First-principles data

Within r2SCAN, a Pᵢ center in IrSi (Pnma) (alternative low-energy site, P kicks out a host Si atom and occupies its site, coordinated by 6 Ir and 2 Si, 0.06 Å from the nearest ideal Si position, with host Si displaced off-lattice) is found to have a nearest P–Ir separation of 2.35 Å and a nearest P–Si separation of 2.65 Å.